Computed values

- Bi4OTe3IF3 in P3m1: r²SCAN with spin-orbit coupling valence-band-edge spin splitting calculated with r²SCAN 203 meV, VBM k-linear spin-splitting strength (r2SCAN+SOC) 0.04 eV Å, r2SCAN Rashba fraction of the VBM spin texture 0.00 %, conduction-band-edge spin splitting calculated with r²SCAN 766 meV, r2SCAN VBM valley splitting 0.000 meV
- cubic Bi4 Ni3 Th3 in I-43d, no. 220: r²SCAN with spin-orbit coupling valence-band-edge spin splitting calculated with r²SCAN 22 meV, conduction-band-edge spin splitting calculated with r²SCAN 5 meV, r2SCAN VBM valley splitting 22 meV